Computed values

Task: estimate the r2SCAN result for BaZrSnO$_5$ [R$\bar{3}$m].
Answer: heat of formation -2.90 eV per atom

Task: estimate the r²SCAN+rVV10 result for GeAs2Se5 [P1].
Answer: heat of formation -0.16 eV per atom

Task: estimate the r²SCAN+rVV10 result for Hf$_3$P$_4$ [P4/nmm].
Answer: heat of formation -1.21 eV per atom

Task: estimate the r²SCAN+rVV10 result for SnMoO$_5$ [Cc].
Answer: heat of formation -1.90 eV per atom

Q: What does r2SCAN give for Ca$_4$SiO$_2$ [Pnma]?
A: The heat of formation is -1.83 eV per atom.

Q: What does r2SCAN give for AlMo$_2$N$_5$ [P6$_3$/mmc]?
A: The heat of formation is -0.32 eV per atom.

Q: What does r2SCAN give for SrW3 [Immm]?
A: The heat of formation is 0.17 eV per atom.

Q: What does HSE06+D3 give for FeBr2 [Pnnm]?
A: The heat of formation is -1.01 eV per atom.
Measurements on FeBr2 (P-3m1) find a formation enthalpy of -251 kJ/mol (298 K).